DFT results

r2SCAN run on Pt3AgZn2 (P4/mmm), neutral Ag vacancy, 24-atom cell finished: electronic DOS in a window of about ±0.4 eV centered on the Fermi energy = 0.305 states/eV per atom
optB88-vdW run on CoNiGe4 (Fmmm), Si_Ge defect, 1 in every 16 substituted finished: electronic DOS in a window of about ±0.4 eV centered on the Fermi energy = 0.389 states/eV per atom
PBEsol run on Ba3Zn4Ga2 (C2/m), neutral Ga_Zn defect (next to 2 Ga and 1 Zn), calculated in a cell of 27 atoms finished: electronic DOS in a window of about ±0.4 eV centered on the Fermi energy = 0.879 states/eV per atom
PBEsol run on MgLaNi4 (F-43m), neutral Mg vacancy, 24-atom cell finished: electronic DOS in a window of about ±0.4 eV centered on the Fermi energy = 0.887 states/eV per atom
HSE06 run on TiPdIn (P63/mmc) finished: electronic DOS in a window of about ±0.4 eV centered on the Fermi energy = 0.511 states/eV per atom
r2SCAN run on TiCoPt2Al2 (Pm) finished: electronic DOS in a window of about ±0.4 eV centered on the Fermi energy = 0.655 states/eV per atom
SOGGA run on ZrTi3CrC5 (R3m), neutral Zr_Cr defect, calculated in a cell of 40 atoms finished: electronic DOS in a window of about ±0.4 eV centered on the Fermi energy = 0.311 states/eV per atom, spin polarisation near the Fermi level = 23.36 %, cell spin magnetic moment = 3.054 μB, largest on-site spin moment = 1.200 μB
r2SCAN run on Mo2HfTaC2N2 (C2/m) finished: electronic DOS in a window of about ±0.4 eV centered on the Fermi energy = 0.429 states/eV per atom
r2SCAN run on Pd4CrCu11 (Ama2), far pair finished: electronic DOS in a window of about ±0.4 eV centered on the Fermi energy = 0.386 states/eV per atom, pair interaction energy E_int (negative values indicate attraction) = -0.014 eV
PBEsol run on A15 Nb3Te, Na_Nb defect, 1 in every 24 substituted finished: electronic DOS in a window of about ±0.4 eV centered on the Fermi energy = 0.570 states/eV per atom
HSE06 run on B3N2As (P3m1), neutral N_i defect, calculated in a cell of 48 atoms finished: electronic DOS in a window of about ±0.4 eV centered on the Fermi energy = 0.036 states/eV per atom
r2SCAN run on Zr3Pt4 (R-3), Pd_Pt defect (site 1 of 3), 1 in every 16 substituted finished: electronic DOS in a window of about ±0.4 eV centered on the Fermi energy = 0.585 states/eV per atom
HSE06 run on Ti4AgC3 (P63/mmc), B substituting for C (site 2 of 2), 5.56% B finished: electronic DOS in a window of about ±0.4 eV centered on the Fermi energy = 0.330 states/eV per atom
HSE06 run on SrMg6La5 (C2/m) finished: electronic DOS in a window of about ±0.4 eV centered on the Fermi energy = 0.863 states/eV per atom
r2SCAN run on SrZn4Ge3 (P4/mmm), neutral Zn interstitial, 32-atom cell finished: electronic DOS in a window of about ±0.4 eV centered on the Fermi energy = 0.208 states/eV per atom
r2SCAN run on Mo2C (P-31m), Ti_Mo defect, 1 in every 18 substituted finished: electronic DOS in a window of about ±0.4 eV centered on the Fermi energy = 0.586 states/eV per atom
r2SCAN+rVV10 run on B1 NbC, Mn_Nb defect, 1 in every 16 substituted finished: electronic DOS in a window of about ±0.4 eV centered on the Fermi energy = 0.386 states/eV per atom, spin polarisation near the Fermi level = 9.01 %, largest on-site spin moment = 3.220 μB
PBEsol run on lacunar spinel V4GaSe8 (F-43m) finished: electronic DOS in a window of about ±0.4 eV centered on the Fermi energy = 0.443 states/eV per atom, spin polarisation near the Fermi level = -2.70 %, largest on-site spin moment = 1.194 μB
r2SCAN+rVV10 run on Y2GaSi2 (P4/mbm) finished: electronic DOS in a window of about ±0.4 eV centered on the Fermi energy = 0.335 states/eV per atom
r2SCAN run on YNi11Si (C2/m) finished: electronic DOS in a window of about ±0.4 eV centered on the Fermi energy = 0.996 states/eV per atom, spin polarisation near the Fermi level = -57.56 %, largest on-site spin moment = 0.660 μB
SG4 run on Zr3Ti2TaN6 (C2/m), P_N defect (site 2 of 2), 1 in every 18 substituted finished: electronic DOS in a window of about ±0.4 eV centered on the Fermi energy = 0.403 states/eV per atom
MN15-L run on TaTcIrAl (F-43m), Nb_Ta defect, doped with 12.5% niobium finished: electronic DOS in a window of about ±0.4 eV centered on the Fermi energy = 0.062 states/eV per atom
LDA run on CoNi3Si8 (Fmmm), neutral Si_Ni defect (site 1 of 2), calculated in a cell of 24 atoms finished: electronic DOS in a window of about ±0.4 eV centered on the Fermi energy = 0.284 states/eV per atom
HSE06 run on Ba2Zn4InGe3 (P-4m2), Si_In defect, 1 in every 4 substituted finished: electronic DOS in a window of about ±0.4 eV centered on the Fermi energy = 0.224 states/eV per atom